DFT results

r2SCAN+rVV10 predicts that one triplet O2 molecule in Ta2O5 (amorphous) (remark: not checked against measurements; a learned potential made the glass; the search can miss sites where the gas takes an electron or reacts; in some cells the barrier is only a lower bound for its path, or one of the path's saddles is unconfirmed, so the barrier may be too low, or a lower path may be missing, or the gas only turns or shifts at the saddle, or the top is approximate, as no saddle converged) has a median permeation barrier over 5 cells (highest point on the lowest-barrier path through the glass, relative to the free gas) of 2.02 eV, a ZPE-corrected permeation barrier (highest point on the lowest-barrier path through the glass, relative to the free gas, median of 5 cells) of 2.07 eV, a median Ea for diffusion (highest transition state on the easiest route through the glass vs. the most stable site, n = 5 cells) of 2.06 eV and a diffusion barrier height ΔE‡ + ΔZPE (highest point of the easiest path through the glass minus the lowest site, median of 5 cells) of 2.07 eV.

r2SCAN+rVV10 on rev-vdW-DF2 geometries gives an ordered monolayer of the phosphonic acid C4H11O3P (R-PO(OH)2 → RPO3H* + H*, R = butyl, H* on a surface anion) on uncoated RuO2(110) substrate (5.1 molecules per nm², 2 per cell) (remark: not checked against measurements; r2SCAN+rVV10's magnetism here may be an artefact) a work function of the bare surface of 5.61 eV.

r2SCAN+rVV10 gives the etch step (*Ge)2(*GeH)Ge(SH) + HF(g) + H2O(g) → (*Ge)2(*GeH)GeF + H2O(g) + H2S(g) (HF replacing SH, with H2O as the proton's relay) on Ge(100)-(2×1) with one SH and one H on each dimer, all SH on the same side of the dimer row (at a site where one Ge atom starts bonded to S at 2.26, Ge at 2.45, Ge at 2.46, Ge at 2.50 Å, 1.28 nm² cell) a new Ge–F bond length in the product of 1.76 Å.

LAK on r2SCAN geometries predicts that an O atom (bonded to 3 Zn; to 4 Zn without the defect; 3.25 Å from the defect) at interstitial H (charge +1; as a hydroxyl; nearest metals Zn at 2.4 Å, Ga at 2.5 Å, Zn at 2.6 Å, Zn at 2.6 Å and Zn at 2.8 Å) in a-Ga-Zn-O (cation ratio Ga:Zn = 1:5) (remark: such values missed their lab check; a learned potential made the glass; includes a lasting rearrangement of the glass) has a ¹⁷O quadrupole coupling constant (C_Q) of 3.81 MHz.